Simulation summary

TaZr<sub>4</sub>S<sub>10</sub> (C2/m, no. 12) by rVV10 -> minimum optical phonon frequency ω<sub>min</sub> at the Γ point (imaginary modes negative) 39.95 cm⁻¹
cubic perovskite MoBaO<sub>3</sub> (Pm-3m, no. 221), Te<sub>Mo</sub>, 1-in-8 replacement by optPBE-vdW -> N(E) within ~0.4 eV of E<sub>F</sub> 0.387 states/eV per atom